Computed values

1. Ba5Te3SSe [Cm], +5.4% shear strain between [001] and [010]: HSE06 lowest optical phonon frequency at Γ (imaginary shown as negative) 43.02 cm^-1